Simulation summary

## CrNbTe$_5$ (010) surface [P2$_1$/m, #11], 9.3 Å film
DFT-r2SCAN results
net magnetic moment μ: 0.37 Bohr magnetons per atom

## CaWO4 [I41/a], Mn substituting for Ca, 12.5% Mn
AM05+U results
total magnetic moment per cell: 4.999 μB
highest spin moment of any atom: 4.679 μB